When an interstitial nitrogen atom in monoclinic ZrO2 (charge +2, spin 1/2, about C1 symmetry, nucleus: Zr with 7 O at 2.03 to 2.28 Å, 2.96 Å from the atom with the most spin) is calculated with DD-PBE0 on HSE06 geometries, the quadrupolar coupling constant of ⁹¹Zr is -28.1 MHz and the spin-up minus spin-down electron count in the atom's Voronoi cell is 0.008 electrons.
We ran PBEsol on HSE06 geometries on a vacancy of O next to a vacancy of Zr in HfZrO4 (Pc) (polar orthorhombic phase, Hf and Zr in alternate (001) planes, charge -1, spin 1/2, on the O site with 1 Hf and 2 Zr at a mean 2.11 Å, about C1 symmetry, nucleus: Zr with 8 O at 2.04 to 2.73 Å, 2.73 Å from the atom with the most spin) (remark: this charge is never the stable one) and found that its quadrupolar coupling constant of ⁹¹Zr is -22.3 MHz and its spin-up minus spin-down electron count in the atom's Voronoi cell is -0.007 electrons.